First-principles data

Crystal  Symmetry  Theory  Remark  Density of electronic states g(E) within roughly 0.4 eV on either side of the Fermi level [states/eV per atom]
orthorhombic AgHgS  Cmcm, No. 63  AM05  doubtful  0.172